| Compound | System | Functional | Remark | Harmonic free energy of adsorption at 10 Pa and 200 °C [eV] | Harmonic free energy of adsorption at 10 Pa and 300 °C [eV] | Harmonic free energy of adsorption at 10 Pa and 400 °C [eV] |
|---|---|---|---|---|---|---|
| CH3NH2 adsorbed on Si/Ti-terminated C54-TiSi2(131) (axes a < b < c) | - | r2SCAN+rVV10//rev-vdW-DF2 | the same calculation in rev-vdW-DF2 missed its lab check on binding energies | -0.52 | -0.28 | -0.05 |
| cod adsorbed on Ru(0001) | cod: 1,5-cyclooctadiene | r2SCAN+rVV10//rev-vdW-DF2 | the same calculation in rev-vdW-DF2 missed its lab check on binding energies | -1.54 | -1.23 | -0.93 |
| SiH3N(CH3)2 on Ni-terminated δ-Ni2Si(100), indexed with b < a < c | - | r2SCAN+rVV10//rev-vdW-DF2 | the same calculation in rev-vdW-DF2 missed its lab check on binding energies; some starts fell apart, so it may be short-lived | -1.11 | -0.81 | -0.52 |
| Al(N(CH3)2)F2 adspecies on (110)-oriented, aluminum-terminated gamma TiAl | - | RPBE//rev-vdW-DF2 | the same calculation in rev-vdW-DF2 missed its lab check on binding energies | -0.19 | 0.10 | 0.38 |